Computed values

Crystal & Space group & Method & Result \\
\hline
Cs11La13N2S23 & Pm & DFT-r2SCAN & density 4.36 g/cm³; energy above competing phases 31 meV/atom; cohesive energy 4.88 eV/atom \\
monoclinic SnGe$_4$O$_9$ & C2 & DFT-r2SCAN & density 5.13 g/cm³; energy above competing phases 73 meV/atom; cohesive energy 4.86 eV/atom \\
hexagonal Mo$_3$OsIr$_3$ & P6$_3$/m & r2SCAN+rVV10 & density 17.16 g/cm³; energy above competing phases 126 meV/atom; cohesive energy 7.23 eV/atom; states at Fermi level 0.71 per eV per atom \\
rhombohedral Y$_6$Sc$_{13}$Pt$_{45}$ & R3m & DFT-r2SCAN & density 15.40 g/cm³; energy above competing phases 51 meV/atom; cohesive energy 6.31 eV/atom; states at Fermi level 0.42 per eV per atom \\
tetragonal MnCo & P4/nmm & DFT-r2SCAN & density 7.69 g/cm³; energy above competing phases 63 meV/atom; cohesive energy 4.10 eV/atom; states at Fermi level 0.48 per eV per atom \\
LaRuSi & P4/nmm & r2SCAN+rVV10 & density 6.98 g/cm³; cohesive energy 6.07 eV/atom; states at Fermi level 0.73 per eV per atom \\
orthorhombic W$_5$Mo$_3$TcSb & Cmcm & r2SCAN+rVV10 & density 14.23 g/cm³; energy above competing phases 67 meV/atom; cohesive energy 6.90 eV/atom; states at Fermi level 0.45 per eV per atom \\
orthorhombic VW$_2$B$_4$ & Immm & DFT-r2SCAN & density 11.79 g/cm³; energy above competing phases 33 meV/atom; cohesive energy 6.99 eV/atom; states at Fermi level 0.30 per eV per atom \\
ScO(NO3) & I4 & r2SCAN+rVV10 & density 2.84 g/cm³; cohesive energy 5.17 eV/atom \\
triclinic Ag$_{12}$PbMg$_5$Ge$_6$Se$_{24}$ & P1 & HSEsol & density 5.39 g/cm³ \\
triclinic HgC$_8$F$_{15}$ & P$\bar{1}$ & rev-vdW-DF2 & density 2.93 g/cm³; energy above competing phases 411 meV/atom \\
triclinic NaBa$_{31}$Ti$_7$PN$_{32}$ & P1 & r2SCANh & density 5.60 g/cm³ \\
orthorhombic CsLi$_4$AlAs$_2$S & Cmce & r2SCAN+rVV10 & density 3.34 g/cm³; energy above competing phases 12 meV/atom; cohesive energy 3.26 eV/atom \\
monoclinic BeSi$_{16}$C$_{13}$N$_2$ & Pm & DFT-r2SCAN & density 3.17 g/cm³; cohesive energy 6.06 eV/atom \\
Al12O17 & P63mc & DFT-r2SCAN & density 3.19 g/cm³; energy above competing phases 124 meV/atom; cohesive energy 6.26 eV/atom \\
trigonal Zr$_9$SnTe$_{17}$ & P3m1 & DFT-r2SCAN & density 6.06 g/cm³; energy above competing phases 66 meV/atom; cohesive energy 4.41 eV/atom; states at Fermi level 0.35 per eV per atom \\
orthorhombic CoIrB$_4$ & Pmm2 & DFT-r2SCAN & density 9.49 g/cm³; energy above competing phases 105 meV/atom; cohesive energy 6.18 eV/atom; states at Fermi level 0.38 per eV per atom \\
LaAg3O6 & P21/m & DFT-r2SCAN & density 6.77 g/cm³; energy above competing phases 37 meV/atom; cohesive energy 4.00 eV/atom \\
monoclinic ThZr$_5$C$_2$N$_4$ & P2$_1$/m & DFT-r2SCAN & density 8.01 g/cm³; cohesive energy 7.32 eV/atom; states at Fermi level 0.244 per eV per atom \\
Mn3Al2Si4 & C2 & DFT-r2SCAN & density 5.17 g/cm³; energy above competing phases 82 meV/atom; cohesive energy 4.16 eV/atom \\
monoclinic CsAlSi$_3$As$_4$ & P2 & DFT-r2SCAN & density 3.50 g/cm³; energy above competing phases 38 meV/atom; cohesive energy 3.68 eV/atom \\
TiVCN & R3m & DFT-r2SCAN & density 5.57 g/cm³; energy above competing phases 89 meV/atom; cohesive energy 6.63 eV/atom; states at Fermi level 0.43 per eV per atom \\
hexagonal Ca$_2$TeSe & P6$_3$/mmc & r2SCAN+rVV10 & density 4.10 g/cm³; cohesive energy 4.47 eV/atom \\
CsZr6C4Sb3 & R-3m & DFT-r2SCAN & density 5.97 g/cm³; energy above competing phases 5 meV/atom; cohesive energy 6.11 eV/atom; states at Fermi level 0.13 per eV per atom \\